Simulation summary

TiNbCAs(11-20) surface (P-3m1), film 4.9 angstroms in thickness / DFT (PBEsol) / work function 4.13 eV
Pd5SnTe2 (I4/mmm), 2D sheet, 1 layer thick / r²SCAN+D3(BJ) (remark: doubtful) / work function 4.47 eV
BaZn2AlSn(100) surface (I4mm), film 9.2 angstroms in thickness / r²SCAN+D3(BJ)+SOC / work function 3.53 eV
ScIn2N3 (P-3m1), (10-10) surface, 5.6 Å film / DFT-LDA / work function 5.42 eV
MnNi3(100) surface (I4/mmm), film 3.5 angstroms in thickness / DFT (PBEsol) / work function 4.73 eV
RuRh2Pt(100) surface (I4/mmm), film 7.6 angstroms in thickness / DFT-LDA / work function 5.40 eV
FeCoAl2 (Fm-3m), (110) surface, 10.0 Å film / DFT (PBEsol) / work function 4.86 eV
La4AgAl(101) surface (P4/mmm), film 10.9 angstroms in thickness / r²SCAN-L / work function 2.59 eV
ZrRh3Ge2(10-10) surface (P63/mmc), film 3.7 angstroms in thickness / r2SCAN meta-GGA / work function 4.58 eV
MoPAs(110) surface (C2/m), film 11.8 angstroms in thickness / DFT-LDA / work function 5.04 eV
Ru2CuAl3(110) surface (P4/mmm), film 8.6 angstroms in thickness / SOGGA / work function 4.77 eV
Ni3Bi2Te2, thin film exposing the (001) face, approximately 12 Å thick, indexed in the ordered unit cell, with Sb on the outermost Bi sites / HISS / work function 4.92 eV
VW8(110) surface (I4/mmm), film 19.9 angstroms in thickness / r2SCAN meta-GGA / work function 4.82 eV
Ag(311) surface (Fm-3m), film 12.2 angstroms in thickness / r2SCAN meta-GGA / work function 4.18 eV; vs experiment: Ag (Fm-3m): work function 4.64 eV
Ag3Sn(100) surface (Imm2), film 9.4 angstroms in thickness / HISS / work function 4.30 eV
Sc6Sb3AsSe2(010) surface (C2/m), film 17.7 angstroms in thickness / vdW-DF-cx / work function 3.54 eV